Within PBEsol, a coherent, periodic (111) multilayer of perovskite-phase SrTiO3 and CaHfO3 (2 and 2 cation planes in turn, stress-free, space group R3, pseudocubic axes a ≤ b ≤ c) (remark: not checked against measurements; the cell is polar, so this may be a frozen ferroelectric's response; omits the quantum motion that keeps real SrTiO3 non-polar) is found to have an ionic polarization calculated from formal charges of 29.8 μC cm⁻².
a bilayer of α-In2Se3-type Ga2S3 (fourfold side up) on α-In2Se3-type Ga2S3 (fourfold side down) in AbBcA AbCcA stacking (sites lettered from the bottom, anions in capitals) was studied in optB86b-vdW (remark: not checked against measurements; sensitive to the choice of valence shells), where its energy relative to AbBcA BcAaB stacking equals 77.96 meV per unit cell and its distance from the top atomic plane of the lower layer to the bottom atomic plane of the upper layer equals 3.724 Å.
Within r2SCAN on r2SCAN+rVV10 geometries, intact adsorbed GeH2 on clean Cu(111) (coverage 1.14 per nm²) (remark: at best metastable, as a reacted form is lower) is found to have a Φ_(surface+adsorbate) of 4.81 eV.
Within r2SCAN+rVV10, the etch step (*O)3Si(CH3) + HCl(g) → (*O)2SiCl(CH3) + *OH (HCl breaking the Si-O back bond) on amorphous SiO2 slab with 4.1 Si-bound CH3 groups per nm² of surface (at the Si that starts bonded to O at 1.62, O at 1.64, O at 1.67 and C at 1.85 Å, whose 1.62 Å bond breaks, 1.45 nm² cell) (remark: may include the release of crowding strain; one patch of a glass that a learned potential made; one site of one small amorphous model) is found to have an outward dipole moment of the cell with the products adsorbed, relative to the unreacted surface of -0.11 e Å.
A surface Ru atom (bonded to 6 Al and 4 Ru, and to 2 Cl of the adsorbate; 0.2 Å above the adsorbate-free surface's top heavy atom) beside reacted WCl6 (split into Cl4W (on Al and Ru) and 2 × Cl (on Al and Ru)) on clean RuAl(110) slab (coverage 1.00 per nm²) was studied in r2SCAN ΔSCF on r2SCAN+rVV10 geometries (remark: its lab check passed, but had no case like this; its calibration, in a metal, may not carry over; other products may be lower), where its binding energy of the Ru 3d5/2 photoemission line (zero at the Fermi level, calibrated using one measured line) equals 278.88 eV.
[Al(H2O)6]³⁺ + C7H5O2⁻ ⇌ [Al(C7H5O2)(H2O)5]²⁺ + H2O in water (ligand, in any protonation state: benzoate) was studied in PBE0-D3(BJ)/SMD//B3LYP-D4 with no outer waters (remark: the same calculation in ωB97M-V/SMD missed its lab check; the method's mean absolute error on like measurements is 8.8 log units), where its log stability constant (log₁₀ K) at 25 °C equals 13.7.
Within B2GP-PLYP-D3(BJ)//ωB97X-D3(BJ), the gas-phase ion-pair formation e⁻ + TaBr2 → TaBr⁺ + Br⁻ + e⁻ (remark: not checked against measurements; a ground state's spin is unsure) is found to have a thermodynamic energy threshold E_thr at 0 K of 8.62 eV.
The etch step *InCl2 + Cl2(g) → *InCl2-Cl + Cl (on 1 As and 1 In) (Cl2 splitting its Cl-Cl bond; once the site has reacted with 2 Cl2) on bare (110) facet of In0.5Ga0.5As (1.46 nm² cell) was studied in r2SCAN+rVV10 (remark: a surface atom is also pulled from its site; the alloy is an ordered stand-in; the reacting atom has left the lattice), where its length of the newly formed In-Cl bond in the product equals 2.41 Å.
HfO2 (polar orthorhombic Pca2₁) doped with Mg on 3.12% of the cation sublattice and charge-balanced by vacancies on 1.56% of O sites (stress-free, one quasi-random Hf31MgO63 cell) was studied in PBEsol, where its average low-frequency dielectric constant at constant strain equals 22.0, its ε11^S (static, a = long axis) equals 19.6, its εb at fixed strain (static) equals 23.9 and its clamped static relative permittivity along the polar axis c equals 22.6.
thermal atomic layer deposition of iridium on the Ir(111) surface with Ir(Me-amd)(CO)2 followed by CH3CH2I and then H2 (doses: 10 Pa for 2 s then 100 Pa for 10 s then 100 Pa for 10 s, with 5 s purges, Me-amd: N,N'-dimethylacetamidinate) was studied in a mean-field microkinetic model on r2SCAN+rVV10//rev-vdW-DF2 (worse than guessing on published processes) (remark: this model missed its lab check; the model has no sink for the precursor's carbon, so any that stays limits growth; self-limited growth, with solid C favoured), where its net growth per cycle (GPC) of Ir at 200 °C equals 0.43 atoms/nm².
Within RPBE, Cu substituting for Sc at the Σ5 (310)[001] symmetric tilt grain boundary in L1_2-Al3Sc (one solute atom per 1.06 nm²) (remark: not checked against measurements; the solute relaxes over 1 Å off that site) is found to have an energy change on moving the solute from a substitutional site in bulk Al3Sc to the most stable segregation site of -0.80 eV.
Within transition-state theory on rev-vdW-DF2//r2SCAN+rVV10, the etch step H2O2(g) → H2O (near the surface, with no covalent bond to it) + O (on its neighbour Si and the site's own Si), with the surface's Si-Si (the named bond) parted (the first reaction of H2O2 near the Si-Si back bond of (*Si)2(*SiH)SiF) on Si(100)-(2×1):H with one H on each dimer atom (1.18 nm² cell) (remark: r2SCAN+rVV10 missed its lab check on barriers; another bond may react more easily) is found to have a log10 of the reaction rate per free site (s⁻¹) from the gas at 1 Torr and 25 °C of -0.8, a log10 of the reaction rate per free site (s⁻¹) from the gas at 1 Torr and 250 °C of 0.3, a log10 of the reaction rate per free site (s⁻¹) from the gas at 1 Torr and 600 °C of 1.1, a log10 of the rate constant (s⁻¹) from the adsorbed state at 25 °C of 4.6, a log10 of the rate constant (s⁻¹) from the adsorbed state at 250 °C of 7.8 and a log10 of the rate constant (s⁻¹) from the adsorbed state at 600 °C of 9.5.
Within r2SCAN+rVV10, the band of the antisymmetric Ga-N stretch of NH bonded to three Ga (mixed with the skeletal bend at NH bonded to three Ga; skeletal bend at Ga bonded to F and three N; 11 modes per cell) on GaN(10-10), with one F on each top Ga and one H on each top N (1.0 nm² cell) (remark: less sure, as it couples to atoms that were held) is found to have an intensity-weighted ⟨ν̃_harm⟩ of 598 cm⁻¹ and a harmonic band position after H → D exchange of 552 cm⁻¹.
the aqueous half-reaction [Cu(C5H5N)(H2O)4]²⁺ + e⁻ ⇌ [Cu(C5H5N)(H2O)2]⁺ + 2 H2O (ligand, in any protonation state: pyridine) was studied in PBE0-D3(BJ)/SMD//B3LYP-D4 with 12 explicit outer waters (remark: the method's mean absolute error on like measurements is 0.19 V), where its standard reduction potential vs. SHE equals 0.28 V.
an isolated pair of neutral Mg and Pd atoms (lowest electronic state found, positive if the Pd end is positive) was studied in scalar-relativistic r2SCAN, where its dipole moment at a separation of 0.2 Å equals -1.88 D, its dipole moment at a separation of 0.25 Å equals -2.72 D, its dipole moment at a separation of 0.3 Å equals -3.34 D, its dipole moment at a separation of 0.35 Å equals -4.00 D, its dipole moment at a separation of 0.4 Å equals -0.34 D and its dipole moment at a separation of 0.45 Å equals 0.77 D.
a regular Si-O bond near the interface of SiO2 on Si0.75Ge0.25(001) strained to Si (0.6 Å into the Si0.75Ge0.25 from interface 1, total charge 0, reaction: Si-O + H2O → Si-OH + H-O) was studied in HSE06 (remark: one path at one site in one model; the products have a lower arrangement; not checked against measurements), where its relative energy of the final state (zero: separated neutral site and H2O gas molecule) equals 1.54 eV.
The reaction O-H* + Ru(tmm)(CO)3 → O-Ru(CO)3(tmm·H)* (Ru(tmm)(CO)3 = tricarbonyl(trimethylenemethane)ruthenium) at a full inhibitor layer of acetic acid (bound by AcOH + OH* → C2H3O2* + H2O; 5.7 per nm²), less one molecule per cell, on OH-covered wurtzite CoO(0001) (5.7 bridging OH/nm²) as a model for the native oxide on Co (1.40 nm² cell) was studied in rev-vdW-DF2//r2SCAN+rVV10 (remark: not checked against measurements; a higher saddle may lie on the way; an unconfirmed saddle; this method nearly closes the oxide's gap), where its apparent activation energy relative to the separated reactants equals 0.99 eV, its activation energy Ea referenced to the adsorbed state equals 1.56 eV and its ΔETS = ETS(with inhibitor) − ETS(without inhibitor), best site on each surface equals 0.55 eV.
Within LC-ωPBE-D3(BJ)/SMD//B3LYP-D4, HF2⁻ attack on a B(OH)2-NHSiH3 cluster representing SiBN with B–N bond rupture in aqueous medium (3 further explicit waters, etchant at 1 mol/L, associative path) (remark: this method missed its lab check) is found to have a ΔG‡(25 °C, largest rise from reactants or any earlier minimum) of 73.9 kJ mol⁻¹ and a base-10 logarithm of the per-bond Eyring rate in s⁻¹ at 25 °C and an etchant concentration of 1 mol L⁻¹ of -0.2.
Within r2SCAN+rVV10, the reaction CH3O3S* → CH3* + O3S* at a full inhibitor layer of methanesulfonic acid (bound by MeSO3H → CH3SO3* + ½ H2; 5.7 per nm²) on clean Ru(0001) (1.57 nm² cell) is found to have a S–C separation at the saddle point for the bond that breaks of 2.39 Å, a minimum possible magnitude of the transition state's imaginary frequency of 420 cm⁻¹ and a zero-point vibrational energy correction to the reaction barrier of -0.18 eV.
The reaction SiH3(g) + H* → SiH4(g) (abstraction by a radical) at a surface Ge atom next to Ge on H-covered Si(001)-2×1 (2.36 nm² cell) was studied in HSE06-D3(BJ)//r2SCAN+rVV10 with a ωB97M-V cluster correction (remark: not checked against measurements), where its E_ads of the unreacted molecule (negative = bound) equals -0.30 eV, its overall reaction energy, from separated reactants to separated products equals -0.92 eV, its energy of reaction from isolated reactants to adsorbed products, before any product desorbs equals -1.21 eV and its energy cost of desorbing the gaseous product from the surface equals 0.29 eV.
SiFN(CH3)2 adsorbate on TaSi2(10-12), Si-terminated was studied in rev-vdW-DF2 (remark: this method missed its lab check), where its formation energy referenced to gas-phase CH4, NH3, SiH4, HF and H2 equals -0.98 eV.
gaseous GaH3(SMe2) (name: (dimethyl sulfide)trihydridogallium) was studied in ωB97M-V//ωB97X-D3(BJ) (remark: DFT may falsely share the charge between the ion's pieces), where its E_cation(relaxed, weakly bound fragments) − E_cation(neutral geometry) equals -1.14 eV.
The reaction MoCl5 → MoCl4* + Cl* at a full inhibitor layer of butanal (bound by butanal → C4H7O* + H*; 3.8 per nm²), less one molecule per cell, on bare TiSi2 (C54) (001) (1.57 nm² cell) was studied in optB88-vdW//r2SCAN+rVV10 (remark: not checked against measurements; other bonds change too; the inhibitors move aside, over an unknown barrier; the slab has a lower form), where its reaction energy before product desorption, relative to the separated reactants equals -3.81 eV.
Within PBEsol, ZrO2 in the polar orthorhombic Pca2₁ phase with Y on 6.25% of the cation sublattice, layered by filling adjacent cation planes ⊥ b in turn, and charge-compensating vacancies on 1.56% of O sites (stress-free, Zr30Y2O63 cell, uniform polarization reversal with oxygen crossing the cation planes, through Pbcm) (remark: not checked against measurements) is found to have a polarization switching barrier of 137.1 meV per formula unit, an E_reversed − E_initial (dopants fixed in place) of -0.1 meV per formula unit and a Ps = ΔP/2 along the c axis of 66.3 μC cm⁻².